r2SCAN meta-GGA predicts that a (211) slab of chromium iridium oxide (Cr2IrO6) [P42/mnm, tetragonal] has a specific surface energy of 1.56 J m⁻². r²SCAN+U gives the (010) surface of Mn5SiO12 [Cmmm] a specific surface energy of 1.19 J m⁻². r²SCAN+U predicts that the (11-20) surface of MnSnO3 [R3c] has a specific surface energy of 1.53 J m⁻². r²SCAN+U gives a (110) slab of manganese iron fluoride (MnFeF5) [Cmcm, orthorhombic] a specific surface energy of 0.49 J m⁻². r2SCAN meta-GGA gives a (013) slab of Rb-Hg compound Rb3Hg2 [Immm, orthorhombic] (remark: perhaps lowered by a distortion) a specific surface energy of 0.14 J m⁻². r²SCAN+rVV10 gives a (010) slab of cesium scandium titanium sulfide (Cs3Sc3Ti2S10) [Cm, monoclinic] a specific surface energy of 0.56 J m⁻². r2SCAN meta-GGA predicts that a (112) slab of Hf-Ta-Os-Al compound HfTaOs4Al2 [P4/mmm, tetragonal] has a specific surface energy of 2.84 J m⁻². r2SCAN meta-GGA gives a (221) slab of manganese technetium oxide (MnTc3O8) [P2, monoclinic] (remark: may be polar) a specific surface energy of 1.39 J m⁻². r2SCAN meta-GGA gives a (111) slab of palladium telluride (Pd7Te) [Fm-3m, cubic] a specific surface energy of 1.16 J m⁻². r2SCAN meta-GGA gives a (01-14) slab of lutetium magnesium zirconium nitride (Lu3MgZrN5) [P3m1, trigonal] a specific surface energy of 1.41 J m⁻². r²SCAN+rVV10 predicts that arsenic pentafluoride(11-23) surface [P63/mmc, hexagonal] has a specific surface energy of 0.13 J m⁻². r2SCAN meta-GGA predicts that the (01-18) surface of BaCa2MnPHF4 [R-3m] has a specific surface energy of 0.38 J m⁻². r2SCAN meta-GGA gives Bi1 Hg1 Li1 Sn1 Sr2(11-24) surface [P3m1, trigonal] a specific surface energy of 0.64 J m⁻². r2SCAN meta-GGA gives the (0001) surface of Ga2V4S7 [R3m] a specific surface energy of 0.03 J m⁻². r2SCAN meta-GGA predicts that B1 Na3 O8 P2(10-1) surface [C2/c, monoclinic] has a specific surface energy of 0.61 J m⁻². r2SCAN meta-GGA gives a (-112) slab of magnesium molybdenum nitride (Mg3MoN4) [P1, triclinic] (remark: may be polar) a specific surface energy of 1.18 J m⁻².